Simulation summary

## amorphous Al2O3 with 7.2 OH per nm², reaction O-H* + MoF6 → O-MoF5* + HF at a full inhibitor layer of bis(dimethylamino)dimethylsilane (bound by SiMe2(NMe2)2 + H* → SiC4H12N* + C2H7N; 1.8 per nm²), less one molecule per cell,, 1.11 nm² cell
rev-vdW-DF2//r²SCAN+rVV10 results
remark: not checked against measurements; one patch of a glass that a learned potential made; the slab has a lower form
shift of the transition-state energy by the inhibitor (inhibited less uninhibited surface, each at its best site): 0.01 eV